Computed values

compound, symmetry, case, functional, remark, result
Y2Ni2In, "Cmmm, No. 65", -, r2SCAN meta-GGA, -, D_calc 6.70 g cm⁻³; energy relative to competing phases -37 meV per atom; cohesive energy of the solid 4.53 eV atom⁻¹; density of states at the Fermi energy 0.53 per eV per atom
Li2BaPd2, "P4/mmm, No. 123", -, DFT (PBEsol), -, average volume per atom 20 Å3/atom
Li2AlSb, "F-43m, No. 216", "wavelength: 250, thickness: 10", "PBEsol, for the best-conducting or the mean polarisation", -, lowest plasmon resonance energy (max-conductivity or avg. polarization) 13.14 eV
KBiTi2O6, "R3, No. 146", -, HSE06 hybrid DFT, without LO-TO splitting, highest optical phonon frequency at Γ 766 cm-1